r2SCAN meta-GGA gives ThMoB4 (Cmmm) a transport spin polarization (negative if minority spins dominate) of -11 %, a minimum plasma frequency over all directions of 2.16 eV, an intraband plasma frequency maximised over crystal directions of 3.29 eV, a resistivity–MFP product of 22.6 10⁻¹⁶ Ω m², a minimum ρλ over the transport axes of 16.5 10⁻¹⁶ Ω m² and a resistivity × electron MFP, worst axis of 36.3 10⁻¹⁶ Ω m².